| compound | case | method | remark | result |
|---|---|---|---|---|
| orthorhombic tritantalum pentanitride | Al interstitial defect (Al_i) | HSE06 | - | d_NN(Al–N) at q = +3 2.03 Å |
| α-trisilicon tetranitride | Al interstitial defect (Al_i) | HSE06 | the guest may have taken a host atom's site | d_NN(Al–N) at q = +1 1.80 Å; d_NN(Al–N) at q = 0 1.81 Å; d_NN(Al–N) at q = -1 1.81 Å |